Task: estimate the DFT-PBE result for CuInTe$_{2}$ (copper indium telluride) in C2/m.
Answer: lowest optical phonon at the zone centre (negative if imaginary) 39.73 cm⁻¹

Task: estimate the DFT-PBEsol result for a Zn-for-Sn substitution in hexagonal Fe$_{3}$Sn (with 25% zinc).
Answer: density of states within about 0.4 eV of the Fermi level 0.743 states/eV per atom, spin polarisation near the Fermi level -28.04 %, net spin moment of the cell 27.12 μB and largest spin moment on one atom 2.326 μB